Within PBEsol (partly with r2SCAN force constants) + T-matrix, a Nb dopant on a C site in 3C-carborundum (charge +3, Nb relaxed off the site, like an interstitial beside a vacancy) (remark: not checked against measurements; the defect's scattering is probably a little low; a weak resonance can come from the cell's size) is found to have a resonance frequency for phonon scattering of 4.3 THz. A substitutional Au impurity in diamond (carbon) (neutral, 3 unpaired electrons) was studied in PBEsol (partly with r2SCAN force constants) + T-matrix (remark: not checked against measurements; leaves out scattering by the defect's spin or reorientation; from a small supercell, whose images affect the defect strongly), where its resonance frequency for phonon scattering equals 4.5 THz. A substitutional Pb impurity in elemental silicon-I (neutral) was studied in r2SCAN + T-matrix (remark: not checked against measurements), where its resonance frequency for phonon scattering equals 2.0 THz. Within PBEsol (partly with r2SCAN force constants) + T-matrix, C on Ga's site in zinc-blende GaSb [F-43m] (charge +1) (remark: not checked against measurements; the defect's scattering is probably a little low; a weak resonance can come from the cell's size; the host's gap nearly or wholly closes in this functional; sensitive to a small gap between the defect's levels) is found to have a resonance frequency for phonon scattering of 2.5 THz. Br on N's site in wurtzite GaN [P63mc] (charge +2) was studied in r2SCAN + T-matrix (remark: not checked against measurements; the defect's scattering is probably a little low; a weak resonance can come from the cell's size), where its resonance frequency for phonon scattering equals 2.8 THz. An Au dopant on a Ga site in zinc-blende gallium monoarsenide (charge -2) was studied in HSE06 (partly with r2SCAN force constants) + T-matrix (remark: not checked against measurements; the defect's scattering is probably a little low; a weak resonance can come from the cell's size; from a small supercell, whose images affect the defect strongly), where its resonance frequency for phonon scattering equals 1.3 THz. A Cd dopant on an Al site in wurtzite aluminium nitride (charge -1) was studied in r2SCAN + T-matrix (remark: not checked against measurements; the defect's scattering is probably a little low; a weak resonance can come from the cell's size), where its resonance frequency for phonon scattering equals 3.4 THz. A Sb dopant on a B site in cubic boron nitride (neutral) was studied in HSE06 (partly with r2SCAN force constants) + T-matrix (remark: not checked against measurements; from a small supercell, whose images affect the defect strongly), where its resonance frequency for phonon scattering equals 5.5 THz. Within PBEsol (partly with r2SCAN force constants) + T-matrix, a H interstitial in zinc-blende Ge0.5Si0.5 (ordered model, charge +1) (remark: not checked against measurements; the real, disordered material conducts heat much less well; rough, as an atom is too loosely held to be harmonic) is found to have a resonance frequency for phonon scattering of 1.9 THz. Within PBEsol (partly with r2SCAN force constants) + T-matrix, a Hf dopant on a Mg site in MgO (magnesium monoxide) [No. 225] (charge +2) (remark: not checked against measurements; the defect's scattering is probably a little low; a weak resonance can come from the cell's size) is found to have a resonance frequency for phonon scattering of 3.7 THz. Within PBEsol (partly with r2SCAN force constants) + T-matrix, a Li interstitial in zinc-blende indium monoarsenide [No. 216] (charge +1) (remark: not checked against measurements; the defect's scattering is probably a little low; a weak resonance can come from the cell's size; the host's gap nearly or wholly closes in this functional) is found to have a resonance frequency for phonon scattering of 2.2 THz. Within PBEsol (partly with r2SCAN force constants) + T-matrix, an O interstitial in B3 aluminium arsenide (neutral) (remark: not checked against measurements; from a small supercell, whose images affect the defect strongly; rough, as an atom is too loosely held to be harmonic) is found to have a resonance frequency for phonon scattering of 0.24 THz. An Au dopant on an In site in cubic indium monophosphide [No. 216] (charge -2) was studied in HSE06 (partly with r2SCAN force constants) + T-matrix (remark: not checked against measurements; the defect's scattering is probably a little low; a weak resonance can come from the cell's size), where its resonance frequency for phonon scattering equals 1.2 THz. Ti on Si's site in β-Si3N4 [P63/m] (neutral) was studied in HSE06 (partly with r2SCAN force constants) + T-matrix (remark: not checked against measurements; this method makes the pure crystal's conductivity far too high), where its resonance frequency for phonon scattering equals 5.3 THz.